Simulation summary

Crystal & Space group & Method & Bulk modulus [GPa] \\
\hline
Pt$_{7}$In$_{3}$ & No. 12 & DFT (r2SCAN) & 203 \\
KCuO$_{2}$ & No. 63 & DFT (r2SCAN) & 41 \\
ThPdIn & No. 189 & DFT (r2SCAN) & 107 \\
GeIrO$_{4}$ & No. 65 & DFT (r2SCAN) & 267 \\
Ba3HoCr4(PO4)8 & C2 & r2SCAN+U & 71 \\
AlSiTe & No. 166 & DFT (r2SCAN) & 25 \\
Sc$_{16}$HfCo$_{24}$Ir$_{7}$ & No. 12 & DFT (r2SCAN) & 153 \\
ScZr15Si16 & Cm & DFT (r2SCAN) & 146 \\